DFT results

When Ru2 Sc8 Sn1 (Imm2) is calculated with r²SCAN, the electronic DOS at the Fermi energy is 0.53 per eV per atom.